Co5Ge3 (P63/mcm), (10-11) surface, 9.3 Å thick layer
functional: DFT-HSE06
remark: doubtful: it includes the strain energy of another functional's geometry
surface energy: 1.0 J/m²